α-cristobalite SiO2(101) surface with 4.9 single silanol groups per nm², band of the rock of CH3 bonded to C (the highest in wavenumber of 3 such; one mode per cell) at the reacting site after the step O-SiMe3* + AlMe2(OiPr) → O-AlMe(OiPr)* + SiMe4 (earlier: SiMe3(NMe2) binds at O-H and loses NMe2 as HNMe2), cell area 1.6 nm²
functional: DFT (PBEsol)
remark: not checked against measurements; the product may have lower forms; rough, from few k-points
per-cell infrared absorption intensity summed over x and y in the surface plane: 44 km/mol